DFT results

crystal, system, method, remark, chemical shift of the O K absorption edge onset vs. the same atom with the defect absent [eV], O K-edge absorption centroid shift relative to the same atom without the defect [eV]
amorphous In-Zn oxide (In:Zn = 1:2), "O atom (of a hydroxyl; neighbours Zn at 2.11 Å (which has 5 O), Zn at 2.13 Å (4 O), In at 2.32 Å (5 O); H at 0.989 Å; 0.99 Å from the defect) at interstitial H (charge +1; as a hydroxyl; nearest metals Zn at 2.4 Å, Zn at 2.5 Å, Zn at 2.6 Å, In at 2.7 Å and Zn at 3.0 Å)", r²SCAN with half a core hole, such values missed their lab check; a learned potential made the glass, 1.89, 1.42
a-InGaZnO4 model prepared by cooling at 270 K/ps, "O atom (of a hydroxyl; neighbours Ga at 1.89 Å (which has 5 O), In at 2.27 Å (6 O), Ga at 2.31 Å (5 O); H at 1.002 Å; 1.0 Å from the defect) at interstitial H (charge +1; as a hydroxyl; nearest metals Ga at 2.5 Å, Ga at 2.6 Å, Ga at 2.7 Å, In at 2.8 Å and Zn at 2.8 Å)", LAK with a full core hole on r²SCAN geometries, such values missed their lab check; a learned potential made the glass, 1.66, 0.86
amorphous In-Ga-Zn-O (In:Ga:Zn = 3:2:1), "O atom (neighbours Ga at 1.83 Å (which has 4 O), Zn at 2.00 Å (5 O), In at 2.38 Å (6 O), In at 2.38 Å (5 O); 2.33 Å from the defect) at an O vacancy (charge +2; the missing O was bonded to 1 In, 1 Ga and 2 Zn; nearest metals Ga at 2.3 Å, Zn at 2.3 Å, Zn at 2.5 Å, In at 2.6 Å and Zn at 3.1 Å)", r²SCAN with half a core hole, such values missed their lab check; a learned potential made the glass, 0.15, -0.31
"indium zinc oxide (amorphous, 1 In per 1 Zn)", "O atom (of a hydroxyl; neighbours Zn at 2.06 Å (which has 5 O), Zn at 2.14 Å (6 O), In at 2.18 Å (6 O); H at 0.972 Å; 0.97 Å from the defect) at interstitial H (charge +1; as a hydroxyl; nearest metals Zn at 2.5 Å, Zn at 2.5 Å, Zn at 2.5 Å, In at 2.7 Å and In at 2.8 Å)", r²SCAN with half a core hole, such values missed their lab check; a learned potential made the glass; includes a lasting rearrangement of the glass, 1.85, 1.26
"indium zinc oxide (amorphous, 2 In per 1 Zn)", "O atom (of a hydroxyl; neighbours In at 2.21 Å (which has 6 O), In at 2.30 Å (5 O), In at 2.37 Å (6 O); H at 0.970 Å; 0.97 Å from the defect) at interstitial H (charge +1; as a hydroxyl; nearest metals In at 2.6 Å, In at 2.6 Å, In at 2.9 Å, In at 3.4 Å and In at 3.5 Å)", LAK with a full core hole on r²SCAN geometries, such values missed their lab check; a learned potential made the glass, 2.11, 0.87
amorphous In-Ga oxide (In:Ga = 1:5), "O atom (neighbours Ga at 1.82 Å (which has 4 O), Ga at 1.86 Å (5 O), Ga at 2.10 Å (5 O); 2.21 Å from the defect) at an O vacancy (charge +2; the missing O was bonded to 3 Ga; nearest metals Ga at 2.0 Å, Ga at 2.0 Å, Ga at 2.3 Å, Ga at 2.8 Å and Ga at 3.0 Å)", LAK with a full core hole on r²SCAN geometries, such values missed their lab check; a learned potential made the glass, -0.95, -0.60